Calculations on the amorphous ZrO2–In3Be interface with r2SCAN meta-GGA (remark: a learned potential made the glass; this method failed a lab check: effective work function on HfO₂) yield an effective work function of 3.785 eV.